Calculated properties

Formula, Symmetry, System, Method, Remark, Result
La2Nb25C27, I4/mmm, intermediate defect pair, DFT-r2SCAN, -, density of states within about 0.4 eV of the Fermi energy 0.366 states/eV per atom
Ni4ZnO5, -, "thin film exposing the (001) face, ~7 Å slab cut parallel to the {110} planes of the cubic parent structure", DFT-r2SCAN, not the ground state, net magnetic moment μ 0.74 μ_B/atom
Mg2CuInS4, I-42m, -, PET-OMat-S (machine-learned potential), -, Hill-averaged shear modulus GH 22.37 GPa; Young's modulus (Voigt–Reuss–Hill average) 59.64 GPa; C11 77.27 GPa; C12 51.40 GPa; C13 50.63 GPa; C33 76.68 GPa
wolframite-type MgMoO4, P2/c, "(010) surface, 5.7 Å film", DFT-r2SCAN, -, valence band maximum below the vacuum level 7.36 eV
CsAgCl3, I4/mmm, "neutral missing silver atom (VAg) (4-fold site), 40-atom simulation cell", AM05, -, density of states within about 0.4 eV of the Fermi energy 0.280 states/eV per atom
ZrSnO4, I4_1md, -, rigid-ion Morse (force field), -, mixing energy relative to SnO2 and ZrO2 in the P42/mnm structure 3.645 meV atom⁻¹
Sc3C(11-20) slab, R-3m, 8.2 Å thick film, DFT-r2SCAN, -, mean nearest-neighbour (NN) spacing 2.403 Å; height difference between the highest and lowest nuclei in the film 6.551 Å; smallest interatomic separation 2.111 Å
SrCa2Au3, P4/mmm, -, DFT-PBEsol, -, density of states within about 0.2 eV of the Fermi energy 0.646 states/eV per atom
Mg5PdAl, P4/mmm, "In substituting for Mg (14-fold site), 1 in 20", DFT-r2SCAN, -, "cell length a 4.507 Å; c lattice constant 7.039 Å; doped-site bond distance d_avg, averaged over the 14 nearest neighbours 3.161 Å; ΔV/V (per-atom volumes) 0.369 %"
MnFe2PdNi2(110) slab, P4mm, 5.5 Å thick film, DFT-r2SCAN, -, net magnetic moment μ 2.00 μ_B/atom
Y2FeGa6, Fm-3m, -, DFT-PBEsol, -, cell length a 8.563 Å; crystal density 6.898 g cm⁻³; mean nearest-neighbour (NN) spacing 2.529 Å; average distance from Ga to its 5 nearest neighbors 2.624 Å
Mg2ScSn3(010) slab, Cmmm, 7.1 Å thick film, DFT-r2SCAN, -, surface energy σ 0.44 J/m^2
In6PAs3Sb2, P-4m2, "lead-for-indium substitution (PbIn) (next to 4 As), substituted fraction x = 1/12", DFT-HSE06, -, theoretical HOMO-LUMO gap 0.000 eV
Zr3MnAl3Si2, P-62m, "neutral Zr vacancy, 27-atom cell, from the pure elements", DFT (LDA), doubtful: it includes the strain energy of another functional's geometry, energy of formation 3.68 eV
In2Ga2P3As, Fmm2, "Sn substituting for Ga, 1 in 8", MS1, -, theoretical maximum bandgap in the neighbourhood of the Fermi energy 0.776 eV; theoretical HOMO-LUMO gap 0.000 eV
ordered NbW0.8Mo0.2(101) slab, P4/mmm, 9.4 Å thick film, HISS, -, density of states within about 0.2 eV of the Fermi energy 0.642 states/eV per atom
CsAgAu2Se2, C2/m, -, DFT-r2SCAN, -, cell length a 10.17 Å; cell length b 6.500 Å; c lattice constant 5.886 Å
HfTiMnRh, P4mm, "(110) surface, 6.5 Å film", r2SCAN+rVV10, doubtful, density of states within about 0.2 eV of the Fermi energy 0.833 states/eV per atom; spin polarization near the Fermi level -42.87 %; largest local spin magnetic moment μ_spin 3.354 μ_B
ScPdGa, P-6m2, "(11-20) surface, 8.7 Å film", DFT-HSE06, -, theoretical energy gap 0.00 eV
Ga4Al4P7As, Cm, "carbon-for-phosphorus substitution (CP) (site 6 of 7), substituted fraction x = 1/21", DFT-r2SCAN, -, "cell length a 14.32 Å; cell length b 3.832 Å; c lattice constant 13.33 Å; doped-site bond distance d_avg, averaged over the 4 nearest neighbours 2.005 Å; ΔV/V (per-atom volumes) -2.217 %"
Zr2Co2Al(100) slab, P4/mbm, 13.7 Å thick film, DFT (LDA), -, density of states within about 0.2 eV of the Fermi energy 0.851 states/eV per atom
Sc2ZnN(001) slab, Cmcm, 8.8 Å thick film, DFT-PBEsol, -, surface energy σ 1.49 J/m^2
AuAg4, -, "thin film exposing the (001) face, ≈10-Å-thick layer, film plane {100} in the underlying cubic frame, outermost Ag exchanged for Pd", DFT-HSE06, -, density of states within about 0.2 eV of the Fermi energy 0.298 states/eV per atom
ordered Ta0.5Nb0.5W2(10-10) slab, P-3m1, 11.7 Å thick film, SOGGA, doubtful: it includes the strain energy of another functional's geometry, surface energy σ 3.86 J/m^2
TaS2, -, "arsenic-for-sulfur substitution (AsS) in a sheet, x_As = 4.17%", DFT-r2SCAN, -, "z_max − z_min of the atomic positions 3.402 Å; doped-site bond distance d_avg, averaged over the 3 nearest neighbours 2.599 Å; relative change in area per atom 0.467 %"
Cd3Hg2SeTe4, R3m, -, DFT-HSE06, -, cell length a 4.587 Å; c lattice constant 56.08 Å; crystal density 6.473 g cm⁻³; mean nearest-neighbour (NN) spacing 2.788 Å; smallest interatomic separation 2.686 Å
Ba2MgZn3Ga4, C222, "Co substituting for Zn (5-fold site), 1 in 9", DFT-r2SCAN, -, density of states within about 0.4 eV of the Fermi energy 0.553 states/eV per atom
ZnTiO3(010) slab, P-1, 9.7 Å thick film, DFT (LDA), -, surface energy σ 0.70 J/m^2
Pb2CdSe2Te, P-3m1, -, DFT-PBEsol, doubtful, me* 0.21 mₑ
MgNiN, P4/mmm, "(110) surface, 8.8 Å film", PET-OMat-S (machine-learned potential), -, surface energy σ 0.76 J/m^2
TaMoN, R3m, -, r2SCAN+SOC, -, density of states within about 0.2 eV of the Fermi energy 0.589 states/eV per atom; average electron speed at the Fermi level 3.623 10⁵ m/s
CrRh8, I4/mmm, -, DFT-PBEsol, -, bulk modulus 295 GPa